Calculated properties

crystal; space group; theory; largest local spin moment inside an integration sphere [Bohr magnetons]
Na2Os4O7(SeO3)4; P-1; r2SCAN; 0.81